Simulation summary

the reactant complex (RC) for the ligand-exchange reaction TaBr5 + SiH2I2 → TaBr4I + SiH2BrI in the gas phase (spin-zero state) was studied in ωB97X-D3(BJ), where its scissile Ta–Br bond distance equals 2.49 Å, its tantalum-bromine bond order from Mayer analysis for the bond that the reaction breaks equals 1.05, its scissile Si–I bond distance equals 2.45 Å, its silicon-iodine bond order from Mayer analysis for the bond that the reaction breaks equals 1.02, its tantalum–iodine distance for the bond that the reaction forms equals 3.00 Å and its Ta-I Mayer bond order (bond formed by the reaction) equals 0.47.